CsScSe<sub>2</sub> (R-3m, no. 166) by HISS => calculated band gap 2.60 eV